{"compound": "rhombohedral AsCsLi2", "space_group": "R-3m", "method": "PBEsol+D3(BJ)", "bulk modulus [GPa]": 24}
{"compound": "Ti2AlN", "space_group": "P63/mmc", "method": "MS-B86bl", "density of states within about 0.2 eV of the Fermi level [states/eV per atom]": 0.445}